Simulation summary

formula, symmetry, system, expt., functional, remark, electron band mass [mₑ]
ZrSiO4, No. 216, -, -, PBEsol, -, 0.67
SrCaTi2O6, No. 65, -, -, r2SCAN+D3(BJ)-ATM, -, 0.61
HfPtS4, No. 10, "biaxially strained by +1.5% in the (100) plane, cell otherwise fixed", -, MS2, -, 0.46
LaYO3, P3m1, -1.2% biaxial strain in the (0001) plane, -, PBE, -, 1.07
w-BN, No. 186, -0.8% (11-20) biaxial strain, -, vdW-DF-cx, -, 0.41
GeSc2Se2Te2, No. 44, -3.6% [001] uniaxial strain, -, PBE, -, 0.45
cubic perovskite CsCaBr3, -, -, -, LAK, -, 0.35
LiYSe2, R-3m, -, -, revTPSS, -, 0.40
rhombohedral CdSnO3, -, +3% [0001] uniaxial strain, -, GLLB-SC, -, 0.25
LuTaO4, No. 115, -, -, r2SCAN, doubtful, 0.73
ZrSi2O6, No. 21, "[001], [100] shear strain component = +4.5%", -, PBE, -, 0.66
brookite TiO2, Pbca, -, "TiO2 (anatase, I41/amd): electron mass 1 m_e (smallest effective mass, slightly oxygen-deficient)", PBE+U, -, 1.51